Task: estimate the phonons alone in PBEsol, at 300 K, with spin-orbit coupling result for Pt₃TeSe₃ (space group R3m, No. 160).
Answer: phonon-limited resistivity at 300 K, with spin-orbit coupling 22.22 μΩ cm and mean free path of electrons at 300 K, with spin-orbit coupling 9.2 nm

Task: estimate the phonons alone in PBEsol, at 300 K, with spin-orbit coupling result for LuCo₂Si₂ (space group I4/mmm, No. 139).
Answer: phonon-limited resistivity at 300 K, with spin-orbit coupling 13.79 μΩ cm and mean free path of electrons at 300 K, with spin-orbit coupling 10.8 nm